First-principles data

Sr₂MgBi₂ [Cmc2₁]
functional: HSE06
calculated E_gap: 1.0 eV

MgTaIrZn [F4̄3m]
functional: GAM
calculated E_gap: 0.2 eV

HfPd₅In₄(110) surface [P4/mmm], 4.7 Å thin film
functional: HSE06
calculated E_gap: 0.0 eV

MgSnGe2O6 [C2/c]
functional: PBEsol
calculated E_gap: 1.9 eV

LiC2HO2 [P-1], (010) surface, 9.4 Å film
functional: LDA
calculated E_gap: 3.1 eV

La2TaNbO8 [Cm]
functional: HSE06
calculated E_gap: 4.6 eV

Ag7Cu2 [R-3]
functional: HISS
calculated E_gap: 0.0 eV

Zn2PSb3 [Cmc21]
functional: PBEsol
calculated E_gap: 0.0 eV